Calculated properties

Calculations on Zr(MeCp)2Me(OMe) adsorbed on hydroxylated α-Al2O3(0001), with 15.3 bridging OH per nm² (coverage 0.73 per nm², intact) with RPBE-D3//r²SCAN+rVV10 (remark: not checked against measurements) yield an adsorption energy E_ads (negative = exothermic) of -1.07 eV.

With HSE06-D3//r²SCAN+rVV10, we obtain for W(NtBu)2(NMe2)2 adsorbed on Si(110), with one H on each top Si atom (coverage 0.60 per nm², intact) (remark: not checked against measurements) an adsorption energy E_ads (negative = exothermic) of -0.80 eV.

With r²SCAN+rVV10//rev-vdW-DF2, we obtain for CH3CH(CH3)OH_ads on iridium (111) (remark: the same calculation in rev-vdW-DF2 missed its lab check) an E_ads (negative if bound) of -1.09 eV and a formation energy taking CH4(g), H2O(g) and H2(g) as reference states of 1.29 eV.

With RPBE-D3//r²SCAN+rVV10, we obtain for trifluoroacetylacetone (enol) adsorbed on fluorinated monoclinic HfO2(-111), with 18.3 F per nm² (coverage 0.76 per nm², intact) (remark: not checked against measurements; the surface is metastable, as it has a lower form; a bond of the surface opens) an adsorption energy E_ads (negative = exothermic) of -1.04 eV.

Calculations on HF on C-type (bixbyite) Y2O3(111) after fluorination to 9.3 F per square nanometre (coverage 0.52 per nm², intact) with rev-vdW-DF2//r²SCAN+rVV10 (remark: not checked against measurements; one of several forms of this termination; at best metastable, as a reacted form is lower in r2SCAN+rVV10) yield an adsorption energy E_ads (negative = exothermic) of -0.76 eV.

Calculations on InMe3 adsorbed on hydroxylated wurtzite ZnO(0001), with 5.6 bridging OH per nm² (coverage 0.92 per nm², intact) with rev-vdW-DF2//r²SCAN+rVV10 (remark: not checked against measurements; the slab has an unscreened polarization field; at best metastable, as a reacted form is lower in r2SCAN+rVV10; a bond of the surface opens) yield an adsorption energy E_ads (negative = exothermic) of -1.12 eV.

With optB88-vdW//rev-vdW-DF2, we obtain for zinc adatom on zinc-precovered molybdenum (110) (14.3 × 10¹⁴ preadsorbed atoms/cm²) (1.12 nm² cell) (remark: the same calculation in rev-vdW-DF2 missed its lab check on clean surfaces) an E_ads (negative if bound) of -0.69 eV and a ΔE_ads relative to the clean surface (positive = weaker adsorption) of 0.76 eV.

Calculations on W(NtBu)2(NMe2)2 adsorbed on hydroxylated anatase TiO2(001), with 4.7 terminal OH per nm² (coverage 0.39 per nm², intact) with rev-vdW-DF2//r²SCAN+rVV10 (remark: not checked against measurements; the real surface's reconstruction is left out) yield an adsorption energy E_ads (negative = exothermic) of -1.21 eV.